crystal & symmetry & system & theory & remark & result \\
\hline
MoSTe & P-6m2, no. 187 & neutral sulfur antisite on the tellurium site (S(Te)), 54-atom cell, from the pure elements & MS-B86bl & doubtful: it includes the strain energy of another functional's geometry & E_form -0.99 eV \\
Ti2PdCu2Zn2 & R-3m, no. 166 & (10-11)-oriented surface, 10.8 Å film & PBEsol & doubtful: the cells may be in different spin or electronic states, so their differences needn't come from the stated change & magnetic moment per atom 0.07 Bohr magnetons per atom \\